With r²SCAN, we obtain for LaHfTiIr2 [I-4m2] a La 5d projected DOS at the Fermi level (states/eV per La atom) of 1.20, a La 4f projected DOS at the Fermi level (states/eV per La atom) of 0.090, a Hf 5d projected DOS at the Fermi level (states/eV per Hf atom) of 0.90, a Ti 3d projected DOS at the Fermi level (states/eV per Ti atom) of 1.29 and an Ir 5d projected DOS at the Fermi level (states/eV per Ir atom) of 0.24.
Calculations on SrBiSe3 [P2_12_12_1] with r2SCAN+rVV10 yield an average partial charge on strontium by Bader partitioning of 1.52 e, an average partial charge on bismuth by Bader partitioning of 1.11 e and an average partial charge on selenium by Bader partitioning of -0.88 e.
With r²SCAN, we obtain for Mn2FeSe4 [C2/m] a density of states at the Fermi energy of 0.29 per eV per atom.
Calculations on BaSi3 [P6_3/mmc] with r²SCAN yield a wavelength of the reflectance dip of 460 nm and a dip reflectivity R_dip of 46 %.
With r²SCAN, we obtain for MgRhPt3 [Cmcm] a reflectance at 450 nm of 66 %, a reflectance at 550 nm of 67 %, a reflectance at 633 nm of 68 % and a reflectance at 650 nm of 68 %.
With r²SCAN, we obtain for Ni2H [P-3m1] a modulus of rigidity (G) of 82.2 GPa, a tensile modulus of 218 GPa, a Poisson ratio of 0.33, a mass per unit volume of 8.53 g cm⁻³, a modulus of hydrostatic compression of 212 GPa and a universal anisotropy of 0.24.
With r²SCAN, we obtain for Hf2FeB2 [Cmmm] a n(Hf 5d) per atom summed over filled states of 3.0, a mean energy of the filled hafnium 5d states measured from the Fermi level of -2.68 eV, a n(Fe 3d) per atom summed over filled states of 6.8, a mean energy of the filled iron 3d states measured from the Fermi level of -1.70 eV, a n(B 2p) per atom summed over filled states of 2.6 and a mean energy of the filled boron 2p states measured from the Fermi level of -3.73 eV.
With r²SCAN, we obtain for La3NiAg [C2/m] a modulus of rigidity (G) of 14.4 GPa, a tensile modulus of 38.3 GPa, a Poisson ratio of 0.33, a mass per unit volume of 6.78 g cm⁻³, a modulus of hydrostatic compression of 37.7 GPa and a universal anisotropy of 0.32.